Computed values

r2SCAN+rVV10 run on clean RuAl(110) surface after uptake of 16.0 Cl atoms/nm², surface unit cell of 1.00 nm² (remark: a rebuilt layer, which a real surface needn't reach; from a provisional projection; r2SCAN+rVV10's magnetism here may be an artefact) finished: mean Cl-Al ICOHP (added Cl bonded to 1 Al) = -7.00 eV, mean Cl-Al bond order ICOBI (added Cl bonded to 1 Al) = 0.87